Calculated properties

TaIrSi (F-43m), -3% uniaxial strain along [111] by PET-MAD-S 1.6 (machine-learned potential) (remark: without LO-TO splitting) => highest optical phonon frequency at Γ 325 cm^-1
Ag$_{2}$InSb$_{2}$Sn (R3m, #160) by PET-OMat-S (machine-learned potential) => softest optical mode frequency at q = 0 (negative if unstable) 25.94 cm^-1
Sc2HfSe4 (Cmmm) by DFT-PBEsol (remark: without LO-TO splitting) => highest optical phonon frequency at Γ 274 cm^-1
Pb$_{2}$SSe$_{2}$Zn (Imm2, #44) by AM05 => softest optical mode frequency at q = 0 (negative if unstable) 33.55 cm^-1